Calculated properties

transition-state theory on HSE06-D3(BJ)//r²SCAN+rVV10 predicts that the reaction Mo(CO)5* + H2 → Mo(CO)4(H2)* + CO on methylated amorphous SiO2 (a model of SiOCH), with 2.8 Si-CH3 and 1.4 OH per nm², carrying the product of Mo(CO)6 → Mo(CO)5* + CO (10 Pa gas pressure, 1.45 nm² cell) (remark: not checked against measurements; one patch of a glass that a learned potential made; the ligand could probably leave far faster unaided; the slab may have a lower form) has a log10 of the net rate per site in s⁻¹, ignoring competing reactions (150 °C) of -8.7, a log10 of the net rate per site in s⁻¹, ignoring competing reactions (250 °C) of -5.7, a log10 of the net rate per site in s⁻¹, ignoring competing reactions (350 °C) of -3.7 and a log10 of the net rate per site in s⁻¹, ignoring competing reactions (450 °C) of -2.3.

transition-state theory on r²SCAN+rVV10 predicts that the reaction [C4H9S]* + Ru(tmm)(CO)3 → [C4H9S]Ru(tmm)(CO)2* + CO (Ru(tmm)(CO)3 = tricarbonyl(trimethylenemethane)ruthenium) at a full inhibitor layer of butanethiol (bound by BuSH + F* → C4H9S* + HF; 4.2 per nm²), less one molecule per cell, on amorphous HfO2 with 6.7 F per nm² (1.19 nm² cell, gas at 10 Pa) (remark: not checked against measurements; an unconfirmed saddle; one patch of a glass that a learned potential made; the separated products may be too high; the slab has a lower form; with estimated vibrations) has a log10 of the net rate per site in s⁻¹, ignoring competing reactions (150 °C) of -16.4, a log10 of the net rate per site in s⁻¹, ignoring competing reactions (250 °C) of -13.5 and a log10 of the net rate per site in s⁻¹, ignoring competing reactions (350 °C) of -11.4.

transition-state theory on rev-vdW-DF2//r²SCAN+rVV10 gives the reaction Ru(EtCp)2 → C14H17Ru* + H* (by C-H scission; Ru(EtCp)2 = bis(ethylcyclopentadienyl)ruthenium) on clean Cu(100) (10 Pa gas pressure, 1.01 nm² cell) (remark: this method missed its lab check on sticking probabilities; assumes that the H is carried off; crowded by its periodic images) a log10 of the net rate per site in s⁻¹, ignoring competing reactions (150 °C) of -2.5, a log10 of the net rate per site in s⁻¹, ignoring competing reactions (250 °C) of -2.2, a log10 of the net rate per site in s⁻¹, ignoring competing reactions (350 °C) of -1.9 and a log10 of the net rate per site in s⁻¹, ignoring competing reactions (450 °C) of -1.7.

transition-state theory on optB88-vdW//r²SCAN+rVV10 gives the reaction MoF6 → MoF5* + F* at a full inhibitor layer of aniline (bound by aniline → C6H6N* + ½ H2; 2.7 per nm²), less one molecule per cell, on clean W(110) (10 Pa gas pressure, 1.48 nm² cell) (remark: not checked against measurements; an unconfirmed saddle; the product can fall back, so it assumes a further step that takes 1 s; with estimated vibrations) a log10 of the net rate per site in s⁻¹, ignoring competing reactions (250 °C) of 0.8, a log10 of the net rate per site in s⁻¹, ignoring competing reactions (400 °C) of 0.6 and a log10 of the net rate per site in s⁻¹, ignoring competing reactions (550 °C) of 0.5.

transition-state theory on optB88-vdW//r²SCAN+rVV10 gives the reaction Ru(EtCp)2 → C14H17Ru* + H* (by C-H scission, on the surface's metal atoms; Ru(EtCp)2 = bis(ethylcyclopentadienyl)ruthenium) at a full inhibitor layer of butanethiol (bound by BuSH → C4H9S* + ½ H2; 5.7 per nm²), less one molecule per cell, on Ru(0001), with a quarter layer of O in hcp hollows (2×2) (1.76 nm² cell, gas at 10 Pa) (remark: not checked against measurements; an unconfirmed saddle; assumes that the H is carried off; the reference layer relaxed to a lower form; with estimated vibrations) a log10 of the net rate per site in s⁻¹, ignoring competing reactions (150 °C) of -13.0, a log10 of the net rate per site in s⁻¹, ignoring competing reactions (250 °C) of -10.7 and a log10 of the net rate per site in s⁻¹, ignoring competing reactions (350 °C) of -9.0.

transition-state theory on rev-vdW-DF2//r²SCAN+rVV10 gives the reaction [C4H7O]* + MoF6 → F* + [C4H7O]MoF5* at a full inhibitor layer of butanal (bound by butanal → C4H7O* + ½ H2; 5.9 per nm²), less one molecule per cell, on clean Mo(110) (10 Pa gas pressure, 1.54 nm² cell) (remark: not checked against measurements; from a constrained structure, not a true saddle; the adsorbed precursor is ionized, so this holds only at about one per cell; the product can fall back, so it assumes a further step that takes 1 s; with estimated vibrations) a log10 of the net rate per site in s⁻¹, ignoring competing reactions (250 °C) of -4.6, a log10 of the net rate per site in s⁻¹, ignoring competing reactions (400 °C) of -5.5 and a log10 of the net rate per site in s⁻¹, ignoring competing reactions (550 °C) of -6.7.

transition-state theory on optB88-vdW//r²SCAN+rVV10 predicts that the reaction Ru(dmbd)(CO)3 → Ru(dmbd)(CO)2* + CO (Ru(dmbd)(CO)3 = tricarbonyl(2,3-dimethylbutadiene)ruthenium) on (111) face of TiN with a complete NH adlayer in the bulk-continuation nitrogen sites (10 Pa gas pressure, 0.93 nm² cell) (remark: r2SCAN+rVV10 missed its lab check on sticking probabilities; a product has no bond to the surface, and might desorb; the saddle may be that of another motion) has a log10 of the net rate per site in s⁻¹, ignoring competing reactions (150 °C) of -8.8, a log10 of the net rate per site in s⁻¹, ignoring competing reactions (250 °C) of -7.1, a log10 of the net rate per site in s⁻¹, ignoring competing reactions (350 °C) of -5.9 and a log10 of the net rate per site in s⁻¹, ignoring competing reactions (450 °C) of -5.0.

transition-state theory on HSE06-D3(BJ)//r²SCAN+rVV10 gives the reaction O-[C3H9Si]* + InMe3 → O-InMe2* + [C3H9Si]Me (InMe3 = trimethylindium) at a full inhibitor layer of (dimethylamino)trimethylsilane (bound by SiMe3(NMe2) + H* → SiC3H9* + C2H7N; 2.7 per nm²), less one molecule per cell, on amorphous Al2O3 with 7.2×10¹⁴ OH/cm² (10 Pa gas pressure, 1.11 nm² cell) (remark: not checked against measurements; its electronic state is in doubt; one patch of a glass that a learned potential made; the slab has a lower form; with estimated vibrations) a log10 of the net rate per site in s⁻¹, ignoring competing reactions (150 °C) of -31.6, a log10 of the net rate per site in s⁻¹, ignoring competing reactions (250 °C) of -25.8 and a log10 of the net rate per site in s⁻¹, ignoring competing reactions (350 °C) of -22.1.

transition-state theory on optB88-vdW//r²SCAN+rVV10 gives the reaction [C2H3O2]* + MoCl5 → Cl* + [C2H3O2]MoCl4 at a full inhibitor layer of acetic acid (bound by AcOH + OH* → C2H3O2* + H2O; 3.4 per nm²) on amorphous WO3 with 4.1 OH per nm² (a model of tungsten's native oxide) (1.46 nm² cell, gas at 10 Pa) (remark: not checked against measurements; from a constrained structure, not a true saddle; one patch of a glass that a learned potential made; with estimated vibrations) a log10 of the net rate per site in s⁻¹, ignoring competing reactions (250 °C) of -8.5, a log10 of the net rate per site in s⁻¹, ignoring competing reactions (400 °C) of -6.9 and a log10 of the net rate per site in s⁻¹, ignoring competing reactions (550 °C) of -5.8.